Simulation summary

Within HSE06 on r2SCAN geometries, a Ga atom (bonded to 4 O; 3.44 Å from the defect) at interstitial H (charge -1; as a hydroxyl; nearest metals Zn at 2.5 Å, Zn at 2.6 Å, In at 2.6 Å, In at 2.8 Å and Ga at 2.9 Å) in amorphous InGaZnO4 (remark: such values missed their lab check; a learned potential made the glass; metals trap two of the electrons, and in HSE06 such forms are almost never as stable as charge +1; includes a lasting rearrangement of the glass) is found to have a ⁷¹Ga C_Q of -14.5 MHz.